First-principles data

With r2SCAN, we obtain for Hf2Cr3Co (C2/m) a stiffness matrix element C44 of 94.8 GPa, a stiffness matrix element C55 of 62.3 GPa, a stiffness matrix element C66 of 51.1 GPa, a stiffness matrix element C15 of -11.5 GPa, a stiffness matrix element C25 of 8.2 GPa and a stiffness matrix element C35 of 3.7 GPa.

With r2SCAN, we obtain for KBa2ReN4 (P2_1) a stiffness matrix element C44 of 29.5 GPa, a stiffness matrix element C55 of 22.7 GPa, a stiffness matrix element C66 of 7.2 GPa, a stiffness matrix element C15 of 5.2 GPa, a stiffness matrix element C25 of -12.0 GPa and a stiffness matrix element C35 of -8.9 GPa.

With r2SCAN, we obtain for Y3InN (P6_3/mmc) a stiffness matrix element C11 of 157 GPa, a stiffness matrix element C12 of 34.6 GPa, a stiffness matrix element C13 of 25.9 GPa, a stiffness matrix element C33 of 158 GPa and a stiffness matrix element C44 of 30.6 GPa.

Calculations on CrAlGe (Fdd2) with r2SCAN yield a stiffness matrix element C44 of 64.3 GPa, a stiffness matrix element C55 of 48.8 GPa and a stiffness matrix element C66 of 69.4 GPa.

Calculations on Sc4CTe2Se (P2/m) with r2SCAN yield a stiffness matrix element C11 of 156 GPa, a stiffness matrix element C12 of 40.5 GPa, a stiffness matrix element C13 of 50.8 GPa, a stiffness matrix element C22 of 169 GPa, a stiffness matrix element C23 of 53.5 GPa and a stiffness matrix element C33 of 163 GPa.

Calculations on spurrite Ca5Si2O8(CO3) with r2SCAN yield a stiffness matrix element C46 of -2.0 GPa.

Calculations on C4H5ON2I (P-1) with r2SCAN+rVV10 yield a stiffness matrix element C44 of 4.6 GPa, a stiffness matrix element C55 of 9.9 GPa, a stiffness matrix element C66 of 8.5 GPa, a stiffness matrix element C14 of -1.1 GPa, a stiffness matrix element C15 of 6.6 GPa and a stiffness matrix element C16 of -1.7 GPa.

Calculations on BaIrGa2 (P6_3/mmc) with r2SCAN yield a stiffness matrix element C11 of 143 GPa, a stiffness matrix element C12 of 84.9 GPa, a stiffness matrix element C13 of 34.0 GPa, a stiffness matrix element C33 of 107 GPa and a stiffness matrix element C44 of 25.8 GPa.

Calculations on TaCu2 (P6/mmm) with r2SCAN yield a stiffness matrix element C11 of 342 GPa, a stiffness matrix element C12 of 120 GPa, a stiffness matrix element C13 of 102 GPa, a stiffness matrix element C33 of 401 GPa and a stiffness matrix element C44 of 55.2 GPa.

With r2SCAN+rVV10, we obtain for Mg(BC4N4)2·2H2O (I-42d) a stiffness matrix element C11 of 26.9 GPa, a stiffness matrix element C12 of 18.6 GPa, a stiffness matrix element C13 of 21.4 GPa, a stiffness matrix element C33 of 41.0 GPa, a stiffness matrix element C44 of 7.6 GPa and a stiffness matrix element C66 of 12.2 GPa.

With r2SCAN, we obtain for Mg3NiIr2In3 (P-62m) a stiffness matrix element C11 of 185 GPa, a stiffness matrix element C12 of 99.5 GPa, a stiffness matrix element C13 of 75.8 GPa, a stiffness matrix element C33 of 136 GPa and a stiffness matrix element C44 of 47.8 GPa.

With r2SCAN, we obtain for Ba6Mg5Zn (Cmmm) a stiffness matrix element C44 of 17.2 GPa, a stiffness matrix element C55 of 17.3 GPa and a stiffness matrix element C66 of 4.0 GPa.

Calculations on PtAu8 (I4/mmm) with r2SCAN (remark: elastically unstable) yield a stiffness matrix element C11 of 147 GPa, a stiffness matrix element C12 of 155 GPa, a stiffness matrix element C13 of 160 GPa, a stiffness matrix element C33 of 201 GPa, a stiffness matrix element C44 of 44.7 GPa and a stiffness matrix element C66 of 69.7 GPa.

With r2SCAN, we obtain for Fe3Ni2Pt2 (C2/m) a stiffness matrix element C44 of 97.8 GPa, a stiffness matrix element C55 of 65.7 GPa, a stiffness matrix element C66 of 104 GPa, a stiffness matrix element C15 of -13.1 GPa, a stiffness matrix element C25 of 4.0 GPa and a stiffness matrix element C35 of 8.6 GPa.

Calculations on NH4LiPO3F (P2_1/c) with r2SCAN+rVV10 yield a stiffness matrix element C44 of 26.2 GPa, a stiffness matrix element C55 of 19.4 GPa, a stiffness matrix element C66 of 17.9 GPa, a stiffness matrix element C15 of -1.9 GPa, a stiffness matrix element C25 of -5.8 GPa and a stiffness matrix element C35 of -1.5 GPa.

With r2SCAN, we obtain for PdAg2Zn4 (P2/m) a stiffness matrix element C44 of 21.0 GPa, a stiffness matrix element C55 of 42.0 GPa, a stiffness matrix element C66 of 9.2 GPa, a stiffness matrix element C15 of -2.1 GPa, a stiffness matrix element C25 of -6.0 GPa and a stiffness matrix element C35 of 18.1 GPa.